Ba2Sb2O7 [C2/m] by revTPSS (remark: doubtful: it includes the strain energy of another functional's geometry) → formation energy -1.95 eV per atom
Au7Co [Fm-3m, No. 225], on the lattice of Ir7Co by HSE06 → bulk modulus 421 GPa